Calculated properties

With r2SCAN with HSE06 band edges, we obtain for the yttrium–beryllium telluride (110) interface (remark: this method failed a lab check: a barrier's change between two contacts on one III–V crystal; this method failed a lab check: a barrier's change between two nitrides or other such compounds on Si or Ge) a Schottky barrier height for electrons of 0.94 eV and a Schottky barrier height for holes of 1.46 eV.
With r2SCAN with HSE06 band edges, we obtain for the Zr2Pd–CdZnTe2(110) interface (remark: this method failed its lab check) a Schottky barrier height for electrons of 0.38 eV and a Schottky barrier height for holes of 1.10 eV.
With r2SCAN+rVV10 with HSE06 band edges, we obtain for P63/mmc Nb2AlC(0001) on P4/nmm SnO(001) (remark: this method failed a lab check: a barrier's change between two metals on one substrate) a Schottky barrier height for electrons of -0.01 eV and a Schottky barrier height for holes of 0.25 eV.
Calculations on the CoGa3–aluminum nitride (0001) interface with r2SCAN with HSE06 band edges (remark: this method failed its lab check) yield a Schottky barrier height for electrons of 2.85 eV and a Schottky barrier height for holes of 2.76 eV.
Calculations on the chromium(110)/α-cristobalite-type silica(001) interface with r2SCAN+rVV10 with HSE06 band edges yield a Schottky barrier height for electrons of 3.08 eV. When Cr on SiO2 (amorphous) is measured, the Schottky barrier for electrons is 3.6 eV (film, 300 K, photoelectric threshold, metal into oxide, internal photoemission).
Calculations on AuAl2 on 3C-SiC(001) with r2SCAN with HSE06 band edges (remark: this method failed its lab check) yield a Schottky barrier height for electrons of 0.60 eV and a Schottky barrier height for holes of 1.62 eV.
Calculations on the tungsten mononitride–aluminum nitride (10-10) interface with r2SCAN with HSE06 band edges (remark: this method failed its lab check) yield a Schottky barrier height for electrons of 2.45 eV and a Schottky barrier height for holes of 3.16 eV.
With r2SCAN+rVV10 with HSE06 band edges, we obtain for a lutetium(10-11)/yttrium orthosilicate (10-1) Schottky contact (remark: this method failed a lab check: a barrier's change between two metals on one substrate) a Schottky barrier height for electrons of 1.44 eV and a Schottky barrier height for holes of 5.12 eV.
With r2SCAN+rVV10 with HSE06 band edges, we obtain for Pm-3m ScPt(110) on I41/amd Mg2NF(101) (remark: this method failed a lab check: a barrier's change between two metals on one substrate) a Schottky barrier height for electrons of 1.66 eV and a Schottky barrier height for holes of 2.01 eV.
With r2SCAN with HSE06 band edges, we obtain for the ruthenium–6H-SiC(000-1) interface (remark: this method failed its lab check) a Schottky barrier height for electrons of 1.08 eV and a Schottky barrier height for holes of 1.83 eV.
Calculations on a lanthanum hexaboride (111)/zinc gallate (111) Schottky contact with r2SCAN+rVV10 with HSE06 band edges (remark: this method failed a lab check: a barrier's change between two metals on one substrate) yield a Schottky barrier height for electrons of -0.31 eV and a Schottky barrier height for holes of 4.73 eV.
Calculations on a TaMoN(001)/ScNiSb(100) Schottky contact with r2SCAN+rVV10 with HSE06 band edges (remark: this method failed a lab check: a barrier's change between two metals on one substrate) yield a Schottky barrier height for electrons of 0.26 eV and a Schottky barrier height for holes of 0.10 eV.
With r2SCAN with HSE06 band edges, we obtain for the zirconium dodecaboride–germanium(110) interface (remark: this method failed its lab check) a Schottky barrier height for electrons of 0.49 eV and a Schottky barrier height for holes of 0.16 eV.
With r2SCAN with HSE06 band edges, we obtain for the nickel monosilicide–silicon(100) interface, with Pd segregated at the interface (remark: this method failed its lab check) a Schottky barrier height for electrons of 0.58 eV and a Schottky barrier height for holes of 0.54 eV.
With r2SCAN with HSE06 band edges, we obtain for the erbium arsenide–aluminum phosphide (001) interface (remark: this method failed a lab check: a barrier's change between two contacts on one III–V crystal; this method failed a lab check: a barrier's change between two nitrides or other such compounds on Si or Ge; 4f levels left out) a Schottky barrier height for electrons of 0.49 eV and a Schottky barrier height for holes of 1.77 eV.
With r2SCAN with HSE06 band edges, we obtain for the copper dialuminide–zinc oxide (0001) interface (remark: this method failed its lab check) a Schottky barrier height for electrons of -0.64 eV and a Schottky barrier height for holes of 3.14 eV.
Calculations on the tantalum hemicarbide–aluminum nitride (10-10) interface with r2SCAN with HSE06 band edges (remark: this method failed its lab check) yield a Schottky barrier height for electrons of 2.63 eV and a Schottky barrier height for holes of 2.98 eV.
With r2SCAN+rVV10 with HSE06 band edges, we obtain for a dimolybdenum carbide (101)/InSiTe3(0001) Schottky contact (remark: this method failed a lab check: a barrier's change between two metals on one substrate) a Schottky barrier height for electrons of 0.07 eV and a Schottky barrier height for holes of 0.80 eV.
With r2SCAN with HSE06 band edges, we obtain for TaNi2 on c-BN(001) (remark: this method failed its lab check) a Schottky barrier height for electrons of 3.11 eV and a Schottky barrier height for holes of 2.68 eV.
With r2SCAN+rVV10 with HSE06 band edges, we obtain for a diplatinum silicide (101)/hafnium disulfide (0001) Schottky contact (remark: this method failed a lab check: a barrier's change between two metals on one substrate) a Schottky barrier height for electrons of 0.30 eV and a Schottky barrier height for holes of 1.54 eV.
Calculations on a Pd2B(110)/HgCdO2(100) Schottky contact with r2SCAN+rVV10 with HSE06 band edges (remark: this method failed a lab check: a barrier's change between two metals on one substrate) yield a Schottky barrier height for electrons of 0.09 eV and a Schottky barrier height for holes of 1.76 eV.
With r2SCAN+rVV10 with HSE06 band edges, we obtain for a neodymium monotelluride (100)/aluminum tantalate (001) Schottky contact (remark: this method failed a lab check: a barrier's change between two metals on one substrate; 4f levels left out) a Schottky barrier height for electrons of 0.23 eV and a Schottky barrier height for holes of 4.75 eV.
Calculations on I4/mcm Mo5Si3(110) on Fd-3m C(110) with r2SCAN+rVV10 with HSE06 band edges (remark: this method failed a lab check: a barrier's change between two metals on one substrate) yield a Schottky barrier height for electrons of 4.20 eV and a Schottky barrier height for holes of 1.10 eV.
With r2SCAN+rVV10 with HSE06 band edges, we obtain for Fm-3m TiC(100) on P41212 SiO2(001) (remark: this method failed a lab check: a barrier's change between two metals on one substrate) a Schottky barrier height for electrons of 3.73 eV and a Schottky barrier height for holes of 3.83 eV.